First-principles data

crystal & space group & system & theory & remark & maximum site-projected spin moment [Bohr magnetons] \\
\hline
Cu1 H2 O6 Se2 & P2₁/c & aluminum-on-copper substitution (AlCu), site fraction 1/4 & r²SCAN & not the ground state & 0.530 \\
dimagnesium silicate (Mg₂SiO₄) & Cmc2₁ & ruthenium-on-silicon substitution (RuSi), site fraction 1/6 & r2SCAN+D3(BJ)-ATM & doubtful: differences from other cells or methods may come from unequal k-meshes, smearings or other settings & 1.208 \\